DFT (LDA) gives cubic Fe₃CrTe₄ (P-43m) (-2% biaxial strain parallel to (001)) an average DOS within approximately ±0.2 eV of the Fermi level of 1.472 states/eV per atom, a spin polarization near the Fermi level of -37.14 % and a maximum atom-resolved spin moment of 2.286 μ_B.